Computed values

[ωB97M-V//ωB97X-D3(BJ)] gaseous SiCl3(NEt2), name: trichloro(diethylamino)silane: energy change of the cation on relaxation from the neutral geometry = -0.51 eV
[r2SCAN-D4/SMD//B3LYP-D4 with no outer waters] aqueous conversion of [Al(C2H3O3)(H2O)4]²⁺ (octahedral, singlet, ligand bound by 1 alcohol OH and 1 carboxyl O, protonated at coordinated alcohol O) to [Al(C2H3O3)(H2O)5]²⁺ (octahedral, singlet, ligand bound by 1 carboxyl O, protonated at alcohol O), balanced by liquid water; ligand, in any protonation state: glycolate (remark: not checked against measurements): standard ΔG at 25 °C = 21.3 kJ mol⁻¹
[r2SCAN ΔSCF on r2SCAN+rVV10 geometries] fully F-covered Si(111) (one terminal F per top Si), surface F atom (bonded to Hf of the adsorbate; 0.1 Å above the adsorbate-free surface's top heavy atom) beside reacted HfCl4 (split into Cl3FHf (with F from the slab, on F) and Cl (on Si)), areal coverage of 0.87 per square nanometer (remark: its lab check passed, but had no case like this; an idealized termination; other products may be lower): F 1s core ionization energy (relative to the vacuum level of the surface with no adsorbate, calibrated using one experimental peak) = 691.19 eV
[transition-state theory on PBE0-D3(BJ)//ωB97M-V] gas-phase reaction GaBr3 + NH3 → GaBr2(NH2) + HBr (remark: not checked against measurements; the saddle lies below the separated products; the barrier from the reactants' complex may be much higher): log10 of the pseudo-first-order rate constant in s⁻¹ at 100 Pa of co-reactant and 200 °C = -2.5, log10 of the pseudo-first-order rate constant in s⁻¹ at 100 Pa of co-reactant and 300 °C = -1.5, log10 of the pseudo-first-order rate constant in s⁻¹ at 100 Pa of co-reactant and 400 °C = -0.8
[r2SCAN+rVV10] freestanding (110)-oriented tetragonal Hf0.5Zr0.5O2 (P42/nmc) thin film with a thickness of 6 cation layers, Miller indices referred to a 3.6 × 3.6 × 5.2 Å cell, alternating Hf and Zr planes, 2 HF adsorbed per 26 Å² cell on each surface (remark: not checked against measurements; it may have no barrier to the lower form; only metastable): avg. bond length of surface F (CN = 2) = 2.20 angstrom, average Bader charge on surface F atoms bonded to 2 cations = -0.77 e, average M–OH bond length for surface OH coordinated to 2 cations = 2.16 angstrom, mean Bader charge of surface μ_2-OH = -0.64 e
[HSE06 hybrid DFT] H interstitial near the Si(111) interface with SiO2, d = 0.1 Å from interface 2 into a-SiO2, bonding: 2 Si (q = +1), 1 Si (q = -1) (remark: one site in one model; a metastable level; this method missed its lab check): (0/-1) charge transition level above the VBM of amorphous SiO2 = 4.50 eV, (0/-1) charge transition level below the CBM of amorphous SiO2 = 2.97 eV
[r2SCAN+rVV10] Y in place of Hf at the 180° domain wall on (100) in polar orthorhombic (Pca21) HfO2, with the tetragonal pattern reversed and the polar layers in register, charge -1, defect at (0, 0, 0) of the non-polar parent's cell, one defect per 51 Å² of wall, wall moving with oxygen crossing the cation plane (remark: not checked against measurements; uncorrected for its images' field, which can attract the wall): energy barrier for the DW to step through the point defect, easy direction of motion = 0.042 eV, energy barrier for the domain wall to step through the defect in the harder direction = 0.214 eV, overall energy barrier for the domain wall to pass the defect, easier direction = 0.275 eV, Ea for domain-wall motion past the defect (overall, hard direction) = 0.287 eV
[r2SCAN meta-GGA] amorphous InGaZnO4 generated with a cooling rate of 270 K/ps, O atom (bonded to 1 In and 3 Ga; 3.17 Å from the defect) at an O vacancy (charge +2; the missing O was bonded to 1 In and 2 Ga; nearest metals Ga at 2.1 Å, In at 2.2 Å, Ga at 2.4 Å, Zn at 3.0 Å and Ga at 3.0 Å) (remark: not checked against measurements; a learned potential made the glass; includes a lasting rearrangement of the glass; without the cell's charged background, about 0.2 eV higher per unit of positive charge; with the core hole its sign may differ): initial-state O 1s core-level shift (CLS) from the mean O binding energy in the defect-free film = 0.58 eV, ΔEB(O 1s, initial state) with respect to the same site in the defect-free cell = 0.09 eV
[transition-state theory on optB88-vdW//r2SCAN+rVV10] bare W(110), reaction [S]* + MoF6 → F* + [S]MoF5* at a full inhibitor layer of butanethiol (bound by BuSH → C4H9* + S* + ½ H2; 2.7 per nm²), 1.48 nm² cell, gas at 10 Pa (remark: not checked against measurements; from a constrained structure, not a true saddle; the product can fall back, so it assumes a further step that takes 1 s; with estimated vibrations): log10 of the site-normalised net rate (s⁻¹) at 250 °C, parallel reactions not considered = -5.3, log10 of the site-normalised net rate (s⁻¹) at 400 °C, parallel reactions not considered = -4.1, log10 of the site-normalised net rate (s⁻¹) at 550 °C, parallel reactions not considered = -4.0
[CCSD(T)//ωB97X-D3(BJ)] gas-phase dissociative electron attachment e⁻ + GeH3(OMe) → GeH3 + OCH3⁻ (remark: not checked against measurements): thermochemical threshold at 0 K = 2.24 eV
[HSE06-D3(BJ)//r2SCAN+rVV10] β-Si3N4(0001) bearing 6.0 NH2 groups and 6.0 NH groups per nm², reaction N-H* + MgCp2 → N-Mg(C5H5)* + CpH (first ligand exchange), surface supercell of 1.50 nm² (remark: not checked against measurements): adsorption energy of the reactant before it reacts (negative values mean binding) = -0.85 eV, reaction energy from separated reactants to separated products = 0.05 eV, E(separated products, best site found) − E(separated reactants) = -0.44 eV, pre-desorption reaction energy, from separated reactants to adsorbed products = 0.30 eV
[DD-RSH-CAM] ScAl7N8 (Cm), B on N's site, an ordered alloy, on the 2a site with 4 Al neighbours at a mean 1.94 Å: full width at half maximum of the emission band at 300 K for hole capture at charge -1 = 0.58 eV
[HSE06 (partly with r2SCAN force constants) + T-matrix and Boltzmann transport] 3C-silicon carbide (F-43m, #216), Ag_Si, charge state 0, 3 unpaired spins, defect concentration 1e20 cm⁻³ (remark: the same calculation in r2SCAN missed its lab check; leaves out scattering by the defect's spin or reorientation; may not be converged in the phonon mesh; from a small supercell, whose images affect the defect strongly): kL (T = 200 K) = 264 W/(m·K), kL (T = 400 K) = 171 W/(m·K), kL (T = 600 K) = 127 W/(m·K)
[CCSD(T)//ωB97X-D3(BJ)] gas-phase dissociative electron attachment e⁻ + InCp → In⁻ + Cp (remark: not checked against measurements; an atom's spin-orbit lowering may be too small): thermochemical threshold at 0 K = 2.94 eV
[harmonic transition-state theory on r2SCAN+rVV10//rev-vdW-DF2] CCHCHC* dissociation to 2 CHC* on the Si termination of NbSi2(10-12) (remark: the same calculation in rev-vdW-DF2 missed its lab check on barriers): log10 k_fwd (s⁻¹) at 200 °C = -3.7, log10 k_fwd (s⁻¹) at 300 °C = -0.7, log10 k_fwd (s⁻¹) at 400 °C = 1.5, log10 of the reverse reaction rate per site in s⁻¹ at unit coverages and 300 °C = -1.0
[r2SCAN + Landauer transport] S substituting for Si at the Σ11 (113)[1-10] symmetric tilt grain boundary in fluorite CoSi2, solute coverage of 1.07 nm⁻² (remark: this method missed its lab check on pure metals' clean boundaries; may not be converged): excess specific resistance relative to the clean boundary = 0.36 fΩ m², AR = 2.34 fΩ m², mean electron reflection probability = 65.2 %, Landauer G/A = 0.2786 ×10¹⁵ S/m²
[HSE06 hybrid DFT] corundum (aluminum oxide), Fe_Al, charge +2, spin 3/2, about C3 symmetry, nucleus: Fe with 6 O at 1.80 to 1.91 Å, part of the defect and with the most spin (remark: transition-metal guests' couplings missed their lab check; the orbital term is left out, and may be large): ⁵⁷Fe isotropic HFC constant = -14.2 MHz, axial component T of the ⁵⁷Fe hyperfine tensor (A∥ = a_iso + 2T) = 0.04 MHz
[PBEsol on rescaled r2SCAN geometries] cubic copper (Cu) (Fm-3m, #225), interstitial H paired with Ti substituting for Cu, separated by 4.05 Å, 1 host atom adjacent to both, 6 Cu around H, 108-site supercell (remark: not checked against measurements): binding energy Eb (positive values indicate an attractive interaction) = 0.020 eV
[rev-vdW-DF2] decomposition of chemisorbed or physisorbed CH2CH to surface-bound C2H2 and H on Co/Si-terminated CoSi(100): transition-state C–H bond length for the bond being broken = 1.46 angstrom, ν‡ (magnitude of the imaginary frequency, fixed slab) = 594 cm⁻¹, net Bader charge of the adsorbate at the transition state = -1.08 e, ZPE difference between transition state and initial state = -0.15 eV
[HSE06+rVV10 on r2SCAN+rVV10 geometries] single Ru atom on freestanding pristine monolayer GaSe (remark: not checked against measurements; a trap on the path costs more to leave): penetration barrier through the sheet from the landing site = 0.09 eV
[optB88-vdW//rev-vdW-DF2] atomic H adsorbed on Mo(110) precovered with 4.6 H per nm², 1.75 nm² cell (remark: the same calculation in rev-vdW-DF2 missed its lab check on clean surfaces; the clean surface's cell may differ in width): E_ads − E_ads(clean surface), positive if weaker = -0.03 eV
[transition-state theory on r2SCAN+rVV10] amorphous HfO2 with 6.7 OH per nm², HfCl4 adsorbed on a full inhibitor layer of bis(dimethylamino)dimethylsilane (bound by SiMe2(NMe2)2 + H* → SiC4H12N* + C2H7N; 1.7 per nm²), less one molecule per cell,, 1.19 nm² cell (remark: not checked against measurements; one patch of a glass that a learned potential made; with estimated vibrations): kB T² d ln k_des/dT for molecular desorption at 250 °C = 2.18 eV, log₁₀ of the Arrhenius prefactor for desorption of the intact molecule, in s⁻¹, at 250 °C = 18.2, base-10 logarithm of the rate constant for desorption of the intact molecule in s⁻¹ at 150 °C = -7.8, base-10 logarithm of the rate constant for desorption of the intact molecule in s⁻¹ at 250 °C = -2.8, base-10 logarithm of the rate constant for desorption of the intact molecule in s⁻¹ at 350 °C = 0.6
[PW6B95-D3(BJ)//ωB97X-D3(BJ)] the gas-phase oxidative addition MoBr4 + NH3 → MoH(NH2)Br4 (remark: the same calculation in ωB97M-V missed its lab check on transition metals' reaction enthalpies): ΔH_rxn at 298 K = 101.3 kJ mol⁻¹
[PBE0-D3(BJ)//ωB97X-D3(BJ)] gas-phase ion-pair formation e⁻ + Rh(EtCp)(CO)2 → Rh(CO)2⁺ + EtCp⁻ + e⁻ (remark: not checked against measurements; a ground state's spin is unsure): thermochemical threshold at 0 K = 9.92 eV
[PBE0-D3(BJ)] gas-phase reaction NbCl4(OH) → NbCl4 + OH (remark: not checked against measurements): bond dissociation enthalpy at 298 K = 335.4 kJ mol⁻¹, ΔS(298 K, 1 bar) for the reaction = 156 J/(mol K)
[rev-vdW-DF2] SiO2(101) (α-cristobalite, 4.9 single silanols/nm²), band of the antisymmetric N-H stretch of NH2 bonded to Hf and N (one mode per cell) at the reacting site after the step O-HfCl3* + N2H4 → O-HfCl2(NHNH2)* + HCl (earlier: HfCl4 binds at O-H and loses Cl as HCl), simulation cell of 1.6 nm² (remark: the product may have lower forms): mean length of the bonds involved in the stretch = 1.025 angstrom
[DFT (PBEsol)] monoclinic gallium(III) oxide (Ga2O3) (C2/m, #12), β-Ga2O3-type structure, b < c < a, β = 104°, equibiaxial tensile strain in the (010) plane, relaxed along the plane normal: in-plane Cauchy stress (σ1 + σ2)/2 under 0.8% biaxial strain = 2.68 GPa, in-plane Cauchy stress (σ1 + σ2)/2 under 2% biaxial strain = 6.55 GPa, in-plane Cauchy stress (σ1 + σ2)/2 under 4% biaxial strain = 12.4 GPa, in-plane Cauchy stress (σ1 + σ2)/2 under 6% biaxial strain = 17.2 GPa
[RPBE//rev-vdW-DF2] cyclo[C(C)CHCHCHCH] adsorbate on the Ni-terminated δ-Ni2Si(100) facet (axes b < a < c) (remark: the same calculation in rev-vdW-DF2 missed its lab check): E_form using CH4 gas and H2 gas as references = 8.87 eV
[B3LYP-D4/C-PCM] third intermediate in the aqueous cleavage of the Si-O bond of SiF2-O in the ring SiF2O(SiH2O)2 (a cluster model of strained SiO2) by HF2⁻, 3 further explicit waters, etchant at 1 mol/L, associative path; at this point: adduct: Si-O bond distance (bond to the leaving group) = 1.986 angstrom
[r2SCAN + Boltzmann transport with a constant mean free path] cubic LiRh2Ge (Fm-3m, #225), r2SCAN-optimized geometry (remark: this method missed its lab check): low-field Hall coefficient R0 at T = 295 K = 2.99 ×10⁻¹⁰ m³/C
[DFT-LDA] P21/c monoclinic HfO2 with cation-site Gd (3.12%) and anion-site F (1.56%), fully relaxed, single Hf31GdO63F SQS (remark: not checked against measurements): ΔE vs. Pca2_1 = -45.1 meV per formula unit
[HSE06 hybrid DFT] Al_Se in free-standing monolayer 2H-WSe2 (remark: such sites, shapes and spins missed their lab check): nearest-neighbour Al–W distance in charge state -1 = 2.50 angstrom, atomic charge of Al by Bader partitioning, total charge -1 = 1.55 e, total spin magnetization for charge state -2 = 1 Bohr magnetons, nearest-neighbour Al–W distance in charge state -2 = 2.61 angstrom, atomic charge of Al by Bader partitioning, total charge -2 = 1.15 e